crystal  case  functional  remark  maximum atomic displacement Δr_max within the membrane [angstrom]  total magnetization [μB]  maximum magnitude of an atomic moment opposed to the main moment, PAW-sphere integrated [μB]  largest local magnetic moment (magnitude, within the PAW sphere) [μB]
lone H₂O molecule on free-standing graphene with a one-ring nanopore of six missing atoms  split apart and chemisorbed  r²SCAN+rVV10  one such state, which may not be the lowest  0.27  0.00  0.56  0.56